Calculated properties

r²SCAN+rVV10 run on W (110), bare, tris(cyclopentadienyl)lanthanum adsorbed, 1.13 nm² surface unit cell (remark: crowded by its periodic images; the adsorbed molecule has a nearly broken bond) finished: ΔE_ads for the molecularly adsorbed state (negative = stable) = -3.66 eV
hybrid DFT (HSE06) run on Al₇BN₈ (Cm), aluminum-site yttrium (Y_Al), ordered alloy, Wyckoff position 4b, coordinated by 4 N at an average distance of 1.90 Å (remark: a further charge may be stable) finished: upper limit of the stable charge-state range = 3 e